First-principles data

We ran DFT-r2SCAN on BaSrLa4Cd2O10 (I422) (remark: doubtful) and found that its electron band mass is 1.00 m₀.
When Pd2VHfSi4 (P4/mmm, #123) is calculated with DFT-HSE06, the density of electronic states g(E) within roughly 0.2 eV on either side of the Fermi level is 0.394 states/eV per atom, the elastic stiffness constant C11 is 192.5 GPa, the elastic stiffness constant C12 is 156.8 GPa, the elastic stiffness constant C13 is 144.4 GPa, the elastic stiffness constant C33 is 202.1 GPa and the elastic stiffness constant C44 is -20.03 GPa.
We ran PET-OMAD-S+D3(BJ) (machine-learned potential) on Sr2SCl2 (R-3m) (on the lattice of Sr2SBr2) and found that its wavenumber of the lowest-lying optical phonon at the Brillouin zone centre (negative if imaginary) is 67.25 cm^-1.
When ZrTiW2N2 (Amm2) is calculated with DFT-PBEsol (remark: without LO-TO splitting), the highest phonon wavenumber at q = 0 (without LO–TO splitting) is 727 cm^-1.
We ran PET-MAD-S 1.6+D3(BJ) (machine-learned potential) on ordered In0.25Al0.75Sb0.5As0.5 (Cm, #8) and found that its wavenumber of the lowest-lying optical phonon at the Brillouin zone centre (negative if imaginary) is 39.76 cm^-1.
We ran r²SCAN+rVV10 on β-HfMo2O8 (C2/c) (+2% biaxial strain in the (001) plane, other dimensions held) and found that its strain energy per atom is 8.416 meV per atom and its mean in-plane stress σ∥ (positive = tensile) is 5.053 GPa.
We ran DFT-r2SCAN on LuAl (Pm-3m) (+1.6% uniaxial strain along [001]) (remark: doubtful; without LO-TO splitting) and found that its highest phonon wavenumber at q = 0 (without LO–TO splitting) is 242 cm^-1.
When NiCr (P4/mmm, #123) is calculated with HISS (remark: without LO-TO splitting), the highest phonon wavenumber at q = 0 (without LO–TO splitting) is 339 cm^-1.